{"formula": "tetragonal Cu₂HgO₄", "sg": "I4₁/a", "xc": "r2SCAN meta-GGA", "mean Bader charge (Cu) [e]": 1.27, "mean Bader charge (Hg) [e]": 1.18, "mean Bader charge (O) [e]": -0.93}
{"formula": "tetragonal Cu₅ZnGa₂", "sg": "I4/mmm", "xc": "r2SCAN meta-GGA", "energy of formation [eV/atom]": -0.1}
{"formula": "hexagonal NaNd₃GeS₇", "sg": "P6₃", "xc": "r2SCAN meta-GGA", "mean Bader charge (Na) [e]": 0.82, "mean Bader charge (Nd) [e]": 1.99, "mean Bader charge (Ge) [e]": 1.44, "mean Bader charge (S) [e]": -1.18}
{"formula": "Sr2CaSbO6", "sg": "C2/m", "xc": "r2SCAN meta-GGA", "density [g/cm³]": 5.01}